DFT results

| formula | symmetry | functional | result |
|---|---|---|---|
| TaAs$_{3}$ | C2/m | r2SCAN meta-GGA | magnetic moment 0.00 μB/atom |
| W$_{6}$C$_{5}$ | P6$_{3}$/mcm | r2SCAN meta-GGA | theoretical band gap 0.00 eV |
| Rh$_{3}$Sn | Pm$\bar{3}$m | r2SCAN meta-GGA | modulus of rigidity 73 GPa; Young modulus 197 GPa |
| Hf$_{2}$N$_{2}$S | Immm | evGW0 | theoretical band gap 3.46 eV |
| LaTiAs2 | R-3m | r2SCAN+rVV10 | ρ$_{calc}$ 6.23 g/cm3; energy relative to competing phases 120 meV/atom; energy of cohesion 5.16 eV/atom; electronic density of states at the Fermi level N(E$_{F}$) 0.49 per eV per atom |
| PdSb$_{2}$O$_{6}$ | P$\bar{3}$1m | r2SCAN meta-GGA | modulus of rigidity 65 GPa; Young modulus 169 GPa |
| ScNi2Pd4 | Cmmm | DFT (PBEsol) | theoretical band gap 0.00 eV |
| ZnAl3O5 | P6322 | r2SCAN meta-GGA | magnetic moment 0.00 μB/atom |